Computed values

hexagonal TlF (No. 194) by r²SCANh → computed band gap 3.03 eV